Q: What does r²SCAN give for CsCl-type TaMo?
A: The imaginary part of the dielectric constant due to interband transitions at 3 eV is 19 and the imaginary part of the dielectric constant due to interband transitions at 5 eV is 18.

Q: What does r²SCAN give for W₂Mo₉ [C2/m, #12]?
A: The ε′(633 nm) is 4.1 and the dielectric loss factor ε″ at 633 nm wavelength is 31.

Q: What does r²SCAN give for MgCoGa4 [Pmma]?
A: The Co quadrupolar coupling constant CQ (absolute value) is 8.19 MHz and the highest Co NQR frequency is 1.75 MHz.

Q: What does r²SCAN give for Ag2BiSnSe4 [R3m]?
A: The Ag 4d orbital occupancy per atom is 9.8, the Ag 4d-band center vs. EF (occupied states) is -3.64 eV, the Bi 6s orbital occupancy per atom is 2.0, the Bi 6s-band center vs. EF (occupied states) is -10.74 eV, the Bi 6p orbital occupancy per atom is 2.4 and the Sn 5s orbital occupancy per atom is 1.8.

Task: estimate the r2SCAN+U shifted to the HSE06 gap result for RbInUCl6 [P-31c].
Answer: n(0) 1.70, high-frequency dielectric constant 2.90, refractive index at 589 nm 1.74, long-wavelength Δn 0.055, optical anisotropy Δn (589 nm) 0.066 and Abbe value 23

Q: What does r²SCAN give for Fe₅Si₃ [Im3̄m, #229]?
A: The net magnetization is 0.5 Bohr magnetons per atom.
When Fe5Si3 (D8_8 (Mn5Si3 type), P63/mcm) is measured, the saturation moment per atom is 0.606 μB (0 K).

Task: estimate the r2SCAN+rVV10 result for CsBe₂NpCl₈ [R3̄, #148].
Answer: minimum beryllium–chlorine bond distance d_min 1.93 angstrom, minimum neptunium–chlorine bond distance d_min 2.76 angstrom and minimum cesium–chlorine bond distance d_min 3.60 angstrom

Task: estimate the r2SCAN+rVV10 result for C₇H₅ClN₂O₂ [P1̄, #2].
Answer: hole band mass in a direction inclined at 23° to [100] 1.3 m₀ and hole mass mh at 19° off the b-axis 2.1 m₀

Q: What does r²SCAN give for Y₂Pd₃CuSn₄ [P4̄m2, #115]?
A: The Y 4d contribution to N(EF) in states per eV per Y atom is 0.69, the Pd 4d contribution to N(EF) in states per eV per Pd atom is 0.21, the Cu 3d contribution to N(EF) in states per eV per Cu atom is 0.11, the Sn 5s contribution to N(EF) in states per eV per Sn atom is 0.064 and the Sn 5p contribution to N(EF) in states per eV per Sn atom is 0.37.

Task: estimate the r²SCAN result for Ti₄Pd₃Al₂ [C2/m, #12].
Answer: maximum spin moment within an atomic sphere 0.71 μ_B

Task: estimate the r²SCAN result for PuOsGeH₂ [Cmcm, #63].
Answer: minimum osmium–hydrogen bond distance d_min 1.73 angstrom, minimum plutonium–hydrogen bond distance d_min 2.32 angstrom and minimum osmium–germanium bond distance d_min 2.61 angstrom

Q: What does r2SCAN+U give for KNiPO₄ (potassium nickel phosphate) [Pna2₁, #33]?
A: The calculated min. direct gap is 3.56 eV.

Task: estimate the r²SCAN result for MoIr₂Zn₂ [Cmmm, #65].
Answer: Mo 4d orbital occupancy per atom 5.1, Mo 4d-band center vs. EF (occupied states) -3.13 eV, Ir 5d orbital occupancy per atom 8.1, Ir 5d-band center vs. EF (occupied states) -3.13 eV, Zn 3d orbital occupancy per atom 10 and Zn 3d-band center vs. EF (occupied states) -7.36 eV

Q: What does r²SCAN give for LaW₂Si₂C [P4/mmm, #123]?
A: The calculated band gap with SOC is 0.00 eV.

Q: What does r²SCAN give for Co5Ni [C2/m]?
A: The site-resolved magnetic moment (Ni) is 0.75 μ_B.

Q: What does r²SCAN give for Cu3HfS4 [Amm2]?
A: The D(EF) is 0.50 per eV per atom.